DFT results

H2O2 adsorbate on hydroxylated hexagonal wurtzite ZnO(10-10) with surface densities of 3.0 nm⁻² terminal OH, 3.0 nm⁻² bridging OH and 3.0 nm⁻² H2O, molecularly adsorbed at 0.75 per nm²
functional: r2SCAN+rVV10
remark: not checked against measurements
ΔE_ads (negative means binding): -0.91 eV

AlRe2 in I4/mmm, substitutional Re on the Al sublattice paired with a single Al vacancy
functional: RPBE
remark: not checked against measurements
E_bind for Al vacancy and Re on Al's site (energy cost of separating the pair): 0.22 eV

tricarbonyl(1,3-cyclohexadiene)ruthenium adsorbed on bare Mo(110), molecularly adsorbed at 0.89 per nm²
functional: rev-vdW-DF2
shortest bond length between an Ru atom of the adsorbate and an Mo atom of the surface: 2.75 Å

CH2NH2(a) → CH2NH(a) + H(a) on the Al-terminated (100) face of RuAl
functional: rev-vdW-DF2
remark: this method missed its lab check
activation barrier relative to the adsorbed reactant: 1.03 eV

AlN(10-10) with all Al on-top sites singly occupied by NH2 and all N on-top sites by H, band of the antisymmetric N-H stretch of weakly hydrogen-bonded NH2 bonded to Al (one mode per cell) at the reacting site after the step N-H* + Hf(NMe2)4 → N-Hf(NMe2)3* + HNMe2, slab model with a cell area of 0.9 nm²
functional: r2SCAN+rVV10
remark: not checked against measurements; noisy force constants; the product may have lower forms
IR band intensity per simulation cell (electric field along the surface normal): 0.2 km/mol

one Zn atom on a free-standing graphene monolayer with a divacancy and 4 substitutional N at its rim
functional: r2SCAN+rVV10
remark: not checked against measurements; the atom falls into the opening, which then holds it; leaving the opening costs more
permeation barrier across the sheet, referenced to the landing site: 0.00 eV

polar orthorhombic (Pca21) Hf0.5Zr0.5O2 with La on 6.25% of the cation sites and compensating vacancies on 1.56% of the O sites, clamped to the polar phase's (111) plane at -1% biaxial strain, in its own lowest orientation, one quasi-random Hf15Zr15La2O63 cell
functional: r2SCAN+rVV10
average Bader charge of La: 2.14 e
average Bader charge of Hf: 2.72 e
average Bader charge of Zr: 2.68 e
average Bader charge of O: -1.35 e

isolated neutral Nb–Sn diatomic system, lowest-energy spin-unrestricted solution found
functional: scalar-relativistic PBE0
remark: unlike r2SCAN's
excess of α over β electrons at an interatomic distance of 1.3 Å: 1
excess of α over β electrons at an interatomic distance of 2.4 Å: 5